Simulation summary

Q: What does CCSD(T)//ωB97X-D3(BJ) give for the gas-phase formation of AlH(CH3)Cl and SiHCl2CH3 from Al(CH3)2Cl and SiH2Cl2 via ligand exchange (remark: not checked against measurements)?
A: The molar reaction enthalpy Δ_rH at T = 298 K is -9.8 kJ/mol.

Q: What does RPBE on rescaled r²SCAN geometries give for B bound to the Si vacancy in orthorhombic TiSi2 in Fddd (3 Si and 3 Ti around B, counting Si vacancy formation relative to pure Si, B chemical potential set by its α-rhombohedral phase) (remark: not checked against measurements)?
A: The dissolution energy neglecting zero-point vibrations is 1.84 eV.

Task: estimate the DLPNO-CCSD(T)/CBS//B3LYP-D4 plus ωB97M-V/SMD solvation with no outer waters result for the aqueous equilibrium [Ge(OH)5]⁻ + C3H4O4 ⇌ [Ge(C3H2O4)(OH)3(H2O)]⁻ + H2O (ligand, in any protonation state: malonate) (remark: not checked against measurements, and ωB97M-V/SMD's mean absolute error on binding constants is 8.1 log units).
Answer: common logarithm of the reaction equilibrium constant at 25 °C 3.9

Task: estimate the binary-encounter-Bethe (BEB) theory on Hartree-Fock orbitals with an ωB97M-V threshold result for gaseous SiCl3(NHMe) (name: trichloro(methylamino)silane) (remark: not checked against measurements).
Answer: total ionisation cross section σ_ion for 70 eV electrons 16.2 Å², total ionisation cross section σ_ion for 100 eV electrons 15.8 Å², total ionisation cross section σ_ion for 200 eV electrons 12.4 Å², total ionisation cross section σ_ion for 500 eV electrons 7.17 Å² and total ionisation cross section σ_ion for 1000 eV electrons 4.32 Å²

Q: What does a collision-limit estimate on ωB97M-V//PBE0-D3(BJ) give for the gas-phase reaction TaCl4(NEtMe) → TaCl4 + NEtMe (remark: not checked against measurements)?
A: The log₁₀ of the upper-bound high-pressure-limit rate coefficient in s⁻¹ at 200 °C is -13.2, the log₁₀ of the upper-bound high-pressure-limit rate coefficient in s⁻¹ at 300 °C is -7.5 and the log₁₀ of the upper-bound high-pressure-limit rate coefficient in s⁻¹ at 400 °C is -3.5.

Q: What does rev-vdW-DF2 give for the step in which adsorbed MoOCl4 and adsorbed SiCl3 react to give adsorbed MoOCl3 and adsorbed SiCl4 on Si-terminated tetragonal MoSi2(112) (remark: this method puts whole depositions too far uphill; the surface itself rearranges)?
A: The reaction energy at infinite separation of the adsorbed species is 0.09 eV.

Q: What does scalar-relativistic r²SCAN give for the silicon–bromine neutral-atom pair in isolation (spin treatment: unrestricted, state: lowest found)?
A: The net number of unpaired spins at a separation of 0.5 Å is 3, the net number of unpaired spins at a separation of 0.6 Å is 3, the net number of unpaired spins at a separation of 0.7 Å is 1, the net number of unpaired spins at a separation of 0.8 Å is 1, the net number of unpaired spins at a separation of 0.9 Å is 1 and the net number of unpaired spins at a separation of 1 Å is 1.

Q: What does r²SCAN-D4//ωB97X-D3(BJ) give for the reaction TeO2Cl2(g) + e⁻ → TeOCl2(g) + O⁻(g) (remark: not checked against measurements)?
A: The thermochemical onset at 0 K is 0.61 eV.

Q: What does harmonic transition-state theory on rev-vdW-DF2 give for the reaction HCN* → CH* + N* on Al/Sc-terminated Al3Sc(111) (remark: this method missed its lab check on barriers)?
A: The log₁₀ of the forward rate constant k_f (s⁻¹) at 200 °C is 7.3, the log₁₀ of the forward rate constant k_f (s⁻¹) at 300 °C is 8.4, the log₁₀ of the forward rate constant k_f (s⁻¹) at 400 °C is 9.1, the log10 of the backward rate constant in site⁻¹ s⁻¹ at 300 °C and unit coverages is 3.5 and the log10 of the reaction probability per gas-surface collision at 300 °C is 0.0.

Q: What does transition-state theory on r²SCAN+rVV10 give for the reaction C (adatom) + Ge (top layer) → C (top layer) + Ge (adatom) (an adatom's exchange into the top layer) on clean Ge(001) 2×1 (cell cross-section 2.56 nm² parallel to the surface) (remark: not checked against measurements)?
A: The log10(k/s⁻¹) from an intermediate at 300 °C is 10.9, the log10(k/s⁻¹) from an intermediate at 400 °C is 11.1 and the log10(k/s⁻¹) from an intermediate at 500 °C is 11.4.

Task: estimate the r²SCAN result for a C_{O}-Li_{i} pair in low quartz (SiO2) (charge 0, C1 symmetry, local vibrational mode: the 2nd highest of 2 found about its light atoms, in a phonon gap) (remark: its lab check passed, but had no case like this; further local modes may be missing; may lie within the host's longitudinal optical band).
Answer: ν_harm 898 cm⁻¹

Task: estimate the B3LYP-D4/C-PCM with no outer waters result for the monoanion [GeF5(H2O)]⁻ in water solution (S = 0 state in an octahedral environment).
Answer: length of the O–H bond to the most positive H atom 0.974 Å, zero-point vibrational energy 94.9 kJ/mol and number of atoms directly bonded to the germanium atom 6

Q: What does r²SCAN give for MgAl2Si2 in P-3m1 (r2SCAN structure)?
A: The average Fermi velocity is 4.69 ×10⁵ m/s.

Q: What does transition-state theory on rev-vdW-DF2//r²SCAN+rVV10 give for tricarbonyl(1,3-cyclohexadiene)ruthenium adsorbed on a full inhibitor layer of acetic acid (bound by AcOH → C2H3O2* + ½ H2; 7.6 per nm²), less one molecule per cell, on bare Ru(0001) slab (supercell area 1.57 nm², p_gas = 10 Pa) (remark: not checked against measurements; with estimated vibrations)?
A: The lg θ_eq for molecular adsorption at 250 °C, with no reactions considered is -11.5.

Q: What does r²SCAN give for F_O in a-Ga2O3 (at the position of a host O atom formerly bound to Ga (1.86 Å), Ga (1.86 Å) and Ga (1.89 Å)) (remark: a learned potential made the glass; not checked against measurements; one site in one model; may include the glass's own relaxation)?
A: The (+1/-1) level's depth below the conduction band minimum is -0.19 eV.

Task: estimate the HSE result for amorphous gallium zinc oxide (Ga:Zn = 1:5 in atomic ratio) with interstitial hydrogen (mean over 18 sites with 2 Zn around the site, Fermi level at the conduction band minimum, against ½H2) (remark: a learned potential made the glass; not checked against measurements).
Answer: energy of formation at charge -1, taking only the hydride form for charge -1 0.51 eV